GGA-PBEsol predicts that Si substituting for As (next to 6 Hf) in HfTiAsP (P-6m2) (25% Si) has a DOS near E_F (about ±0.4 eV) of 0.450 states/eV per atom.
GFN1-xTB (tight binding) gives Ni substituting for Nb in 1T-NbSe2 (P-3m1) (25% Ni) a DOS near E_F (about ±0.4 eV) of 0.982 states/eV per atom.
r²SCAN predicts that Ti substituting for V (site 3 of 3) in Hf2Ta2V3C7 (R3m) (11.1% Ti) has a DOS near E_F (about ±0.4 eV) of 0.353 states/eV per atom.
vdW-DF3-opt1 gives TiNi2ZnAl4 (I4/mmm) a DOS near E_F (about ±0.4 eV) of 0.427 states/eV per atom.
r2SCAN+SOC gives Se substituting for N (site 1 of 4) in Hf6TiN7 (R-3m) (14.3% Se) a DOS near E_F (about ±0.4 eV) of 0.376 states/eV per atom.
r²SCAN predicts that LaAg4Zn8 (C2/m) has a DOS near E_F (about ±0.4 eV) of 0.449 states/eV per atom.
HSE predicts that Cu substituting for Au (CuAu) in Mg2AuGa2 (C2/m) (1 in every 6 substituted) has a DOS near E_F (about ±0.4 eV) of 0.262 states/eV per atom.
HSE gives Ir substituting for Co (IrCo) (next to 12 Co) in Co7Ni (Fm-3m) (14.3% Ir substitution) a DOS near E_F (about ±0.4 eV) of 0.323 states/eV per atom, an electron spin polarization in an energy window around E_F of -54.43 %, a M_tot per cell of 14.44 Bohr magnetons and a largest single-site spin moment (m_max) of 2.203 Bohr magnetons.